compound, space group, functional, remark, E_f [eV/atom], lab value
Y2Cu6Al, P-3m1, GGA-PBEsol, -, -0.2, -
monoclinic Y2IrGe, "P21/m, monoclinic", optPBE-vdW, doubtful: it includes the strain energy of another functional's geometry, -0.9, -
monoclinic Ta2W3S10, "Cm, monoclinic", PET-MAD-S 1.6 (machine-learned potential), doubtful: it includes the strain energy of another functional's geometry, -1.1, -
rhombohedral ZrTiV2N4, "R3m, rhombohedral", DFT-LDA, doubtful: it includes the strain energy of another functional's geometry, -1.7, -
rhombohedral VSn2Se6, "R-3, rhombohedral", rev-vdW-DF2, -, -0.4, -
tetragonal NbRh2Al, "P4/mmm, tetragonal", DFT-LDA, doubtful: it includes the strain energy of another functional's geometry, -0.8, -
monoclinic ScBi3O6, "P21/c, monoclinic", HSE, -, -1.7, -
orthorhombic La2CoPtGe4, "Amm2, orthorhombic", HSE, doubtful: it includes the strain energy of another functional's geometry, -0.8, -
trigonal ZrTa2SiC4, "P3m1, trigonal", r²SCAN, doubtful: it includes the strain energy of another functional's geometry, -0.1, -
orthorhombic Sc5As4Se, "Immm, orthorhombic", GGA-PBEsol, -, -1.5, -
orthorhombic Pd5Te, "Cmmm, orthorhombic", TM, doubtful: it includes the strain energy of another functional's geometry, -0.2, -
MnSnSe4, C2/m, DFT-LDA, -, -0.3, -
VCo4Ni, C2/m, r²SCAN, doubtful, 0.0, -
triclinic ZrS2IBr, "P-1, triclinic", DFT-LDA, doubtful: it includes the strain energy of another functional's geometry, -1.5, -
IrRhZn4Si2, P-6m2, PET-MAD-S 1.6 (machine-learned potential), -, -0.4, -
orthorhombic TaNbRu3, "Cmcm, orthorhombic", MACE-MPA-0 (machine-learned potential), -, -0.2, -
SrN, C2/m, SevenNet-0 (machine-learned potential), -, -0.6, -
β′-MoO3, -, MS1, doubtful: it includes the strain energy of another functional's geometry, -2.0, "MoO3 (orthorhombic, Pnma): formation enthalpy = -745.17 kJ/mol (298.15 K, combustion calorimetry)"
triclinic Ge4Bi2TaNbO12, "P1, triclinic", SevenNet-0 (machine-learned potential), doubtful: it includes the strain energy of another functional's geometry, -1.7, -
MgGaAlSe2STe, P1, SCAN+rVV10, -, -0.9, -
orthorhombic Ca2NiCuSn4, "Amm2, orthorhombic", DFT-LDA, doubtful: it includes the strain energy of another functional's geometry, -0.4, -
orthorhombic MnFeGe, "Pnma, orthorhombic", mBEEF, doubtful: it includes the strain energy of another functional's geometry, -0.2, -
rhombohedral Hf2WGa3, "R-3m, rhombohedral", DFT-LDA, doubtful: it includes the strain energy of another functional's geometry, -0.3, -
hexagonal La2NiCuGe2, "P-6m2, hexagonal", r2SCAN+rVV10, -, -0.8, -
trigonal PbAl2ZrO6, "P-3m1, trigonal", r2SCAN+rVV10, -, -2.8, -
VNi5, C2/m, SevenNet-l3i5 (machine-learned potential), -, -0.2, -
CdHgSSe, Pmn21, DFT-LDA, doubtful: it includes the strain energy of another functional's geometry, -0.4, -
orthorhombic Ba2Mg6Si2Ge, "Amm2, orthorhombic", GGA-PBEsol, -, -0.3, -
tetragonal CuHfP2, "P4/nmm, tetragonal", optB88-vdW, doubtful: it includes the strain energy of another functional's geometry, -0.7, -
tetragonal Sr4Pd4Au4As4BiSb3, "I4mm, tetragonal", r²SCAN, -, -0.7, -
rhombohedral Sr4MgIn3, "R-3m, rhombohedral", PBEsol+D3(BJ), doubtful: it includes the strain energy of another functional's geometry, -0.4, -
orthorhombic CdHg3ZnSe5, "Imm2, orthorhombic", DFT-LDA, doubtful: it includes the strain energy of another functional's geometry, -0.3, -